Calculated properties

Formula  Symmetry  System  Method  Remark  Result
isolated Ir adatom on Ru(10-10)  -  -  DFT (PBEsol)  the same calculation in r2SCAN+rVV10 missed its lab check on barriers  hopping diffusion barrier in the easiest direction 0.581 eV; hopping diffusion barrier in the second easiest direction 1.384 eV; barrier for exchange with a surface atom 1.914 eV
gaseous trimethoxy(methyl)silane (SiMe(OMe)3)  -  O atom (bonded to C and Si; one of 3 alike), single molecule in vacuum  PBEsol ΔSCF on r2SCAN+rVV10 geometries  -  core-level O 1s binding energy (from the vacuum level, calibrated to one measured line) 537.95 eV; core-level O 1s binding-energy shift (relative to O bonded to 2 H in gaseous H2O) -1.95 eV
monoclinic ZrHfO4  P21  N at an interstitial site, ordered phase of the alloy, optimal growth conditions for incorporation, N chemical potential -1.03 eV relative to its elemental reference  r2SCAN with HSE06 band edges  a lower state may be missing; not checked against measurements  formation energy with Fermi level at valence band top (charge -3) 14.85 eV; formation energy with Fermi level in mid gap 5.49 eV
gas-phase dissociative electron attachment e⁻ + RuCpEt(CO) → RuCpEt⁻ + CO  -  -  ωB97M-V//ωB97X-D3(BJ)  not checked against measurements; far from the other functionals  thermochemical threshold energy at 0 K 1.63 eV
Si(001)/SiO2 system  -  Si dangling bond (backed by three Si, a model of the Pb1 centre) near the interface, 0.6 Å into the Si from interface 2, total charge 0, reaction: Si-H + NH3 → Si-NH2 + H2  hybrid DFT (HSE06)  one path at one site in one model; an end point may not be fully relaxed; more than one step, with one saddle converged; not checked against measurements  reverse barrier 1.52 eV
Re-doped Σ19 (116)[1-10] symmetric tilt grain boundary in bcc Mo  -  solute replacing Mo at 1.9 Å from the GB plane, coverage of 1 atom per 0.61 nm²  DFT (r2SCAN)  this method missed its lab check  segregation energy from a substitutional site in bulk Mo (negative if bound) -0.24 eV
α-cristobalite SiO2(101) with 4.9 single silanols per nm²  -  Ti atom (bonded to 4 F, and to 2 O of the surface) of intact adsorbed TiF4, coverage 0.61 per nm²  r2SCAN ΔSCF on r2SCAN+rVV10 geometries  not checked against measurements; less sure for a transition metal in a compound  initial-state part of the Ti 2p3/2 shift (relative to Ti bonded to 4 F in gaseous TiF4) -0.08 eV
an O vacancy in amorphous InGaZnO4 (cooled at 3 K/ps)  -  168-atom sample no. 1  HSE06 + transition-state theory with r2SCAN prefactors  a learned potential made the glass; not checked against measurements; the highest saddle's energy is only estimated  log10 of the defect's diffusivity in cm²/s (at 100 °C, Fermi level at the conduction band minimum, with trapping at charge 0) -21.7; log10 of the defect's diffusivity in cm²/s (at 200 °C, Fermi level at the conduction band minimum, with trapping at charge 0) -17.2; log10 of the defect's diffusivity in cm²/s (at 300 °C, Fermi level at the conduction band minimum, with trapping at charge 0) -14.2; log10 of the defect's diffusivity in cm²/s (at 400 °C, Fermi level at the conduction band minimum, with trapping at charge 0) -12.2
bare W(110)  -  reaction Ru(EtCp)(dmpd) → Ru(dmpd)* + EtCp* (Ru(EtCp)(dmpd) = (2,4-dimethylpentadienyl)(ethylcyclopentadienyl)ruthenium), 1.13 nm² cell, gas at 10 Pa  transition-state theory on rev-vdW-DF2//r2SCAN+rVV10  this method missed its lab check on sticking probabilities; a higher saddle may lie on the way; crowded by its periodic images; the adsorbed molecule has a nearly broken bond; the saddle may be that of another motion  Arrhenius activation energy of the reaction from the adsorbed state (250 °C) 1.07 eV; log10 of the rate constant of the reaction from the adsorbed state in s⁻¹ (250 °C) 4.2
the fcc Rh(111) / 3.6 Si atoms per nm² / fcc Rh(111) junction  -  listed from the bottom up, close-packed rows parallel, the two leads aligned  RPBE  the same calculation in r2SCAN missed its lab check; an idealized interface; a lower structure may exist  work of separation (at the weakest cut) 3.36 J/m²
hydroxylated (-111) surface of monoclinic HfO2, bearing 2.3 terminal and 2.3 bridging OH groups per square nanometre  -  reaction O-MoO2Cl* + H2O → O-MoO2(OH)* + HCl (co-reactant's ligand exchange; following O-H* + MoO2Cl2 → O-MoO2Cl* + HCl; the grafted Mo is bonded to two O of the surface), A = 1.31 nm² per surface cell  r2SCAN+rVV10  -  H-Cl distance at the transition state (a bond that the reaction forms) 1.68 Å; Mo-O distance at the transition state (a bond that the reaction forms) 2.07 Å; O-H distance at the transition state (a bond that the reaction breaks) 1.10 Å; Mo-Cl distance at the transition state (a bond that the reaction breaks) 3.20 Å; lower bound on the transition state's imaginary frequency 155 cm-1
free-standing θ-Al2O3(001) slab (C2/m) with 6 cation layers  -  indexed on a 11.8 × 2.9 × 5.6 Å cell, 2×1 cell, with 1 × (O added as a peroxide) on each face per 34 Å² cell  r2SCAN+rVV10  not checked against measurements  mean cation Bader charge in cation layer 1 (counted from the surface, mean of both faces) 2.50 e; mean cation Bader charge in cation layer 2 (counted from the surface, mean of both faces) 2.50 e; mean cation Bader charge in cation layer 3 (counted from the surface, mean of both faces) 2.50 e
tetragonal MoSi2  I4/mmm  C11b, [100](013) shear, all other σ_ij = 0  DFT (PBEsol)  the same calculation in r2SCAN missed its lab check  ideal shear strength (first peak of the true stress) 29.4 GPa
In-Ga-Zn oxide (amorphous, 1:2:1 metal atomic ratio)  -  O atom (bonded to 3 Ga; 2.99 Å from the defect) at an O vacancy holding one H (charge +1; as H on metal; the missing O was bonded to 1 In, 1 Ga and 1 Zn; nearest metals Ga at 1.8 Å, In at 2.1 Å, Zn at 2.5 Å, Ga at 2.8 Å and Zn at 3.4 Å)  DFT (r2SCAN)  not checked against measurements; a learned potential made the glass; without the cell's charged background, about 0.2 eV higher per unit of positive charge; with the core hole its sign may differ  initial-state O 1s binding-energy shift (relative to its element's mean in the defect-free film) 0.26 eV; initial-state O 1s binding-energy shift (relative to the same atom without the defect) 0.06 eV
BiCl3 in solid form  -  molecular crystal, space group Pnma  r2SCAN+rVV10//rev-vdW-DF2  the same calculation in rev-vdW-DF2 missed its lab check on differences between like compounds; the crystal's bond lengths may be wrong, to judge by measurements; the molecule's bonding changes as it leaves the crystal  static sublimation energy (no vibrations) 130.5 kJ/mol; sublimation enthalpy at 298 K 125.7 kJ/mol
reaction CH2CHC* → CHCHC* + H* on Si-terminated ZrSi2(021) (axes c < a < b)  -  -  rev-vdW-DF2  this method missed its lab check  activation barrier from the adsorbed reactant 0.93 eV
the reaction SiH* → H* + Si* on Si-terminated TiSi(210) (axes b < c < a)  -  -  rev-vdW-DF2  not checked against measurements  reaction energy (each species adsorbed separately) -0.08 eV
alpha-quartz GeO2  P3121  Ge vacancy, charge state 0  DFT (r2SCAN)  such values missed their lab check  initial-state O 1s binding-energy shift from the perfect crystal (one atom 1.1 Å from the defect's centre) -0.11 eV; initial-state O 1s binding-energy shift from the perfect crystal (one atom 1.5 Å from the defect's centre) 3.15 eV; initial-state O 1s binding-energy shift from the perfect crystal (one atom 1.9 Å from the defect's centre, the lower in value of 2 sorts there) 1.16 eV; initial-state O 1s binding-energy shift from the perfect crystal (one atom 1.9 Å from the defect's centre, the higher in value of 2 sorts there) 1.60 eV; initial-state Ge 2p binding-energy shift from the perfect crystal (one atom 2.2 Å from the defect's centre) 0.35 eV; initial-state Ge 2p binding-energy shift from the perfect crystal (one atom 2.5 Å from the defect's centre) 0.25 eV
isolated neutral S–Cr atom pair  -  lowest electronic state found, classical scattering, repulsive part of the potential, vs. center-of-mass energy  scalar-relativistic r2SCAN  not checked against measurements  momentum-transfer cross section (at 100 eV) 3.07 Å²; momentum-transfer cross section (at 300 eV) 1.84 Å²; momentum-transfer cross section (at 1000 eV) 0.895 Å²; momentum-transfer cross section (at 3000 eV) 0.405 Å²
Hf0.5Zr0.5O2 (polar orthorhombic, No. 29) doped with In and Ta on 3.12% and 3.12% of the cation sites respectively  -  fully relaxed, single Hf15Zr15InTaO64 SQS  DFT (PBEsol)  not checked against measurements  mean optical permittivity 5.35
β-Si3N4(0001) with 6.0 NH2 and 6.0 NH per nm²  -  band of the free N-H stretch of hydrogen-bonded NH2 bonded to Hf and Si (one mode per cell) at the reacting site after the step N-H* + Hf(OMe)4 → N-Hf(OMe)3* + MeOH, 1.5 nm² cell  rev-vdW-DF2  not checked against measurements; the product may have lower forms  infrared intensity (per cell, field normal to the surface) 0.4 km/mol
bare TiN(100) compared with a-Si3N4 terminated by 4.3 NH2 and 4.3 NH groups per nm²  -  initial uptake of bis(ethylcyclopentadienyl)ruthenium after the inhibitor trimethoxy(phenyl)silane (100 Pa; a full layer wherever it stays), p_precursor = 10 Pa  transition-state theory on optB88-vdW//r2SCAN+rVV10 (no better than guessing on published processes)  r2SCAN+rVV10 missed its lab check on sticking probabilities; first steps on ideal surfaces, not a film's selectivity; one patch of a glass that a learned potential made; the limits are for a further step that takes 1 s or no time; the slab has a lower form; this approach missed its lab check on selectivity; uptake on Si3N4 is rough; uptake on TiN(100) may be too low  lower limit of log10 of the uptake rate on TiN(100) over that on Si3N4 (250 °C) 11.6; lower limit of log10 of the uptake rate on TiN(100) over that on Si3N4 (350 °C) 9.8; upper limit of log10 of the uptake rate on TiN(100) over that on Si3N4 (250 °C) 13.9; upper limit of log10 of the uptake rate on TiN(100) over that on Si3N4 (350 °C) 11.8
zincblende GeSi  F-43m  Mn-for-Ge substitution, ordered supercell, q = 0, 3 unpaired spins, defect density 1e20 cm⁻³  r2SCAN + T-matrix and Boltzmann transport  this method missed its lab check; leaves out scattering by the defect's spin or reorientation; rough, as its electronic state depends on the k-points; the real, disordered material conducts heat much less well  lattice thermal conductivity at 300 K (with only the defect's mass change) 117 W/(m K); lattice thermal conductivity at 300 K (with only the defect's force-constant change) 27.6 W/(m K)
gaseous ReMe4  -  name: tetramethylrhenium  binary-encounter-Bethe (BEB) theory on Hartree-Fock orbitals with an ωB97M-V threshold  not checked against measurements; Hartree-Fock's electronic state may differ from DFT's  peak total electron-impact ionization cross section 18.2 Å²; electron energy at the peak of the ionization cross section 71 eV